First-principles data

SnZn2GeAs4(110) slab in I-4 by r2SCAN+rVV10 → surface energy 0.82 J m-2
RuSi2 in Cmce by r2SCAN+rVV10 → mass density 6.28 g/cm3, energy relative to competing phases -47 meV per atom, E_coh 6.01 eV per atom
Co4Fe3(105) slab in I4/mmm by r²SCAN → surface energy 2.84 J m-2
Mo2TaB2 in Cmmm by r²SCAN → magnetization M 0.00 μB per atom
SnY5Te5 in C2/m by r2SCAN+rVV10 → incompressibility 52 GPa
Ir3Nb(110) slab in Pm-3m by r²SCAN → E_vac − E_F 4.45 eV
ScLiTeSe(10-12) slab in P3m1 by r2SCAN+rVV10 → surface energy 0.47 J m-2
InBe2Hf2(001) slab in P4/mbm by r²SCAN → surface energy 2.32 J m-2